Calculations on a surface Si atom (bonded to 3 N, and to O of the adsorbate; 0.2 Å below the adsorbate-free surface's top heavy atom) beside reacted HCOOH (split into OH (on Si) and CHO (on N and Si)) on bare (0001) β-Si<sub>3</sub>N<sub>4</sub> (coverage 0.67 per nm²) with HSE06 ΔSCF on r2SCAN+rVV10 geometries (remark: its lab check passed, but had no case like this; the surface is metastable, as it has a lower form; other products may be lower) yield a Si 2p3/2 core-level binding energy (CLBE, from the surface's pre-adsorption vacuum level, aligned to one measured peak) of 107.98 eV and a Si 2p3/2 relative binding energy (substrate line set to zero) of 1.17 eV.

Calculations on a Si atom (in H5O3Si2; bonded to H, O and Si, and to O of the surface) of the adsorbed product of the step O-SiH2(SiH3)* + O3 → O-SiH(SiH3)(OOOH)* (earlier: Si3H8 binds at O-H and loses SiH3 as SiH4) on low-cristobalite SiO<sub>2</sub> (101) facet terminated by single silanols at 4.9/nm² (coverage 0.61 per nm²) with PBEsol ΔSCF on r2SCAN+rVV10 geometries (remark: its lab check passed, but had no case like this; the product may have lower forms) yield a Si 2p3/2 core-level binding energy (CLBE, from the surface's pre-adsorption vacuum level, aligned to one measured peak) of 107.22 eV and a Si 2p3/2 relative binding energy (substrate line set to zero) of -1.18 eV.

Calculations on a surface Si atom (bonded to 3 Si, and to Cl and W of the adsorbate; 0.6 Å below the adsorbate-free surface's top heavy atom; one of 2 alike) beside reacted WCl5 (split into Cl3W (on Si) and 2 × Cl (on Si)) on unpassivated silicon (100) in the p(2×2) tilted-dimer structure (coverage 0.85 per nm²) with HSE06 ΔSCF on r2SCAN+rVV10 geometries (remark: its lab check passed, but had no case like this; other products may be lower) yield a Si 2p3/2 core-level binding energy (CLBE, from the surface's pre-adsorption vacuum level, aligned to one measured peak) of 105.26 eV and a Si 2p3/2 relative binding energy (substrate line set to zero) of 0.97 eV.

Calculations on a surface Si atom (bonded to O and 2 Si, and to I of the adsorbate; 1.6 Å below the adsorbate-free surface's top heavy atom) beside reacted SiH2I2 (split into H2ISi (on Ge) and I (on Si)) on Si<sub>0.5</sub>Ge<sub>0.5</sub>(100) slab with one Si-bound OH and one Ge-bound H per dimer, alternating between the two sides of the row (coverage 0.82 per nm²) with PBEsol ΔSCF on r2SCAN+rVV10 geometries (remark: its lab check passed, but had no case like this; one random arrangement of the alloy; other products may be lower) yield a Si 2p3/2 core-level binding energy (CLBE, from the surface's pre-adsorption vacuum level, aligned to one measured peak) of 105.09 eV and a Si 2p3/2 relative binding energy (substrate line set to zero) of 1.33 eV.